With r2SCAN+rVV10, we obtain for the Cu_Pt defect in cubic intermetallic PtZn3 [Pm-3m] (1 of 8 replaced) (remark: doubtful) a substitutional energy of 1.44 eV.
Calculations on the Au_Cd defect (site 1 of 4) in monoclinic Cd4Mg3S6Se [Cm] (1 of 8 replaced) with PBEsol yield a substitutional energy of 2.14 eV.
Calculations on Se substituting for Sb (site 6 of 6) in InAl5Sb6 [Pm] (1 in 12) with r2SCAN yield a lattice parameter a of 7.624 Å, a lattice parameter b of 4.418 Å, a c lattice constant of 10.73 Å, a ⟨d⟩ from the doped site to its 4 NNs of 2.633 Å and a ΔV/V (per-atom volumes) of -0.989 %.
Calculations on the Hg_Ag defect in tetragonal intermetallic Mg3La4Ag [P4/mmm] (1 of 4 replaced) with r2SCAN+SOC yield a DOS within ~0.4 eV of E_F of 0.996 states/eV per atom.
Calculations on the (11-20) surface plane of hexagonal intermetallic Co4PtNi [P6/mmm] (thickness t = 6.0 Å) with PBEsol yield a vacuum work function of 5.08 eV.
With HSE06, we obtain for Zn substituting for Si in SrAgCuSi2 [I-4m2] (1 in 10) a DOS within ~0.4 eV of E_F of 0.281 states/eV per atom.
With HSE06, we obtain for monoclinic palladium nickel germanide (Pd2NiGe4) [C2/m] a DOS within ~0.4 eV of E_F of 0.314 states/eV per atom.
Calculations on a 2D form of rhombohedral indium niobium oxide (InNbO3) [R-3] (1 ML) with SevenNet-0 (machine-learned potential) (remark: doubtful: it includes the strain energy of another functional's geometry) yield an E_form of -2.05 eV atom⁻¹.
Calculations on the Sb_Sn defect (next to 5 Se and 1 Te) in monoclinic ordered SnSe1.5Te0.5 [Pm] (1 of 8 replaced) with rVV10 (remark: doubtful: it relaxed to a cell whose proportions differ from the given one's by over 8%) yield a substitutional energy of 0.41 eV.
With r2SCAN, we obtain for orthorhombic magnesium aluminum indium telluride (MgAlInTe4) [Ama2] an E_form of -0.65 eV atom⁻¹.
With r2SCAN, we obtain for the O_i[0] defect in monoclinic cesium calcium selenide (Cs2CaSe2) [C2/c] (30-atom simulation cell, with respect to the elemental phases) (remark: doubtful: it includes the strain energy of another functional's geometry) a defect formation energy of -1.39 eV.
With HSE06, we obtain for the (11-20) surface plane of rhombohedral barium rhenium fluoride (BaReF6) [R-3m] (thickness t = 7.5 Å) a largest atomic spin magnetic moment of 1.759 μ_B.
With rMS-RPBEl, we obtain for a neutral V vacancy in TiVAl2 [P4/mmm] (36-atom cell) a DOS within ~0.4 eV of E_F of 0.721 states/eV per atom.
With HSE12, we obtain for rhombohedral Sc2CF2 [R-3m] a calculated energy band gap of 2.19 eV.
Calculations on the N_C defect in rhombohedral magnesium hafnium carbide (MgHf2C) [R-3m] (1 of 13 replaced) with LDA yield a DOS within ~0.4 eV of E_F of 0.483 states/eV per atom.
Calculations on the V_Si[0] defect in orthorhombic barium silicide (BaSi) [Pnma] (32 atoms per supercell) with r2SCAN yield a mean outward relaxation of the nearest neighbours around the defect of 0.077 Å and a maximum change in position of a host atom of 0.162 Å.
Calculations on the (100) surface of SrMgPtGa2 [Imm2] (6.5 Å film) with HSE06 yield a vacuum work function of 3.41 eV.
With PET-OMAD-S+D3(BJ) (machine-learned potential), we obtain for Ca2In2S5 [P-3m1] a wavenumber of the lowest-lying optical phonon at the Brillouin zone centre (negative if imaginary) of 18.05 cm-1.
With HSE06, we obtain for the (100) surface of AgZnVO4 [I-4] (5.1 Å film) a surface formation energy of 0.43 J m-2.
Calculations on rhombohedral In3ScSi4O14 [R-3m] with rSCAN yield a directional harmonic mean hole mass ⟨1/m_h*⟩⁻¹ of 1.315 m_e.
Calculations on orthorhombic titanium tin sulfide (TiSnS4) [Imma] with LDA yield a mean atomic volume of 20.4 Å^3/atom.
Calculations on the (100) surface plane of tetragonal magnesium carbide (MgC2) [P4_2/mnm] (thickness t = 11.8 Å) with PBEsol yield a CBM depth below vacuum of 4.28 eV.
With MACE-MPA-0 (machine-learned potential), we obtain for the Cl_As defect in indium arsenide (InAs) (1 of 16 replaced) a substitutional energy of 0.12 eV.
With PBEsol, we obtain for L12 PuPd3 [Pm-3m] a lattice parameter a of 4.037 Å, a mass per unit volume of 14.22 g/cm^3, a nearest-neighbor distance averaged over all atoms of 2.855 Å and a shortest interatomic distance of 2.855 Å. When it is measured, a = 4.102 Å (AuCu3 type).
With r2SCAN+SOC, we obtain for the Ba_Sr defect in rhombohedral intermetallic SrRuIr2Ga4 [R-3m] (1 of 4 replaced) a DOS within ~0.4 eV of E_F of 0.388 states/eV per atom.
With r2SCAN, we obtain for the Nb_Ru[0] defect in tetragonal intermetallic ZrNbRu2 [P4/mmm] (32 atoms per supercell) a DOS within ~0.4 eV of E_F of 0.732 states/eV per atom.
With PBEsol, we obtain for the Co_Ni defect in rhombohedral intermetallic Ru5Ni [R32] (1 of 4 replaced) a DOS within ~0.4 eV of E_F of 0.971 states/eV per atom.
With r2SCAN, we obtain for the Zn_Al defect (10-fold site) in tetragonal intermetallic NiAl2 [I4/mmm] (1 of 20 replaced) a lattice parameter a of 3.997 Å, a c lattice constant of 11.19 Å, a ⟨d⟩ from the doped site to its 10 NNs of 2.682 Å and a ΔV/V (per-atom volumes) of -0.028 %.
Calculations on orthorhombic strontium rhodium iridium germanide (SrRhIrGe2) [F222] with r2SCAN yield a lattice parameter a of 5.934 Å, a lattice parameter b of 5.935 Å, a c lattice constant of 10.85 Å, a mass per unit volume of 9.183 g/cm^3, a nearest-neighbor distance averaged over all atoms of 2.623 Å and a mean bond length at the Rh site for 4-fold coordination of 2.455 Å.
With PBEsol, we obtain for a neutral Mg vacancy (next to 8 Au and 6 Mg) in Mg5Au6Ga [C2/m] (24-atom cell, from the pure elements) (remark: doubtful) a defect formation energy of 1.72 eV.
Calculations on the (101) surface plane of tetragonal intermetallic CaLa4Zn5 [P4/mmm] (thickness t = 10.8 Å) with HSE06 yield a vacuum work function of 3.02 eV.
Calculations on a (110) film of Hf3MoRu2 (about 11 Å thick, with Ir for the outermost Ru) with PBEsol yield a DOS within ~0.2 eV of E_F of 0.892 states/eV per atom.